{"compound": "rhombohedral PbBi2Se4", "space_group": "R-3m, #166", "system": "two-dimensional (2D) nanosheet, 1 ML", "method": "rev-vdW-DF2", "calculated E_gap [eV]": 0.9, "experiment": "bulk PbBi2Se4 (R-3m): band gap 0.32 eV"}
{"compound": "trigonal ordered W0.25Mo0.75N", "space_group": "P-3m1, #164", "method": "MACE-MPA-0 (machine-learned potential)", "polycrystalline shear modulus in the Voigt-Reuss-Hill approximation [GPa]": 217.4, "polycrystalline Young's modulus (Hill) [GPa]": 559.8, "single-crystal elastic constant C11 [GPa]": 709.4, "single-crystal elastic constant C12 [GPa]": 315.8, "single-crystal elastic constant C13 [GPa]": 251.5, "single-crystal elastic constant C33 [GPa]": 900.6}
{"compound": "monoclinic BiSb3Se5S", "space_group": "Pm, #6", "method": "MACE-MPA-0 (machine-learned potential)", "remark": "doubtful: it includes the strain energy of another functional's geometry", "enthalpy of formation [eV atom⁻¹]": -0.3}
{"compound": "Sb4Te3S3", "system": "sheet", "method": "r²SCAN", "remark": "doubtful: it includes the strain energy of another functional's geometry", "mixing enthalpy ΔH_mix with respect to Sb2Te3 and Sb2S3 in the same 2D structure [meV/atom]": 44.03}
{"compound": "orthorhombic ordered In0.5Ga0.5As0.5P0.5(010) slab", "space_group": "Pmc21, #26", "system": "7.2 Å thick layer", "method": "HSE06@PBE", "calculated E_gap [eV]": 1.7}
{"compound": "monoclinic ordered W0.5Mo0.5Te2", "space_group": "Cm, #8", "system": "two-dimensional (2D) nanosheet, 1 ML", "method": "HSE06@PBE", "calculated smallest direct gap [eV]": 1.657}
{"compound": "orthorhombic NbW2MoSe8", "space_group": "Pmm2, #25", "system": "neutral native Nb interstitial (Nb_i), 24-atom supercell", "method": "rev-vdW-DF2", "remark": "doubtful: the cells may differ in a second way, such as a distortion that only some of them made, so their differences needn't come from the stated change", "near-Fermi-level density of states (DOS, window half-width ≈ 0.4 eV) [states/eV per atom]": 0.314}
{"compound": "zinc-blende copper(I) chloride", "system": "S on the Cl site (SCl), site fraction 1/16", "method": "PBEsol+D3(BJ)", "remark": "doubtful: it includes the strain energy of another functional's geometry", "ΔE_sub [eV]": 0.3}
{"compound": "cubic ordered Ta0.5Nb0.5", "space_group": "Pm-3m, #221", "method": "SevenNet-l3i5 (machine-learned potential)", "remark": "without LO-TO splitting", "highest optical phonon frequency at Γ [1/cm]": 166}
{"compound": "orthorhombic WTiSiGe", "space_group": "Pmm2, #25", "system": "neutral Ge-on-W antisite defect (GeW), 32-atom supercell", "method": "AM05", "near-Fermi-level density of states (DOS, window half-width ≈ 0.4 eV) [states/eV per atom]": 0.477}
{"compound": "monoclinic Sc3Ga2AlN6", "space_group": "Cm, #8", "method": "WC", "conduction-band effective mass [mₑ]": 0.33}
{"compound": "tetragonal WGeSi(100) slab", "space_group": "I4mm, #107", "system": "6.5 Å thick layer", "method": "GGA-PBE", "work function [eV]": 4.8}